DFT results

* lead diselenite (C2/c): r2SCAN+rVV10 magnetization M 0.00 Bohr magnetons per atom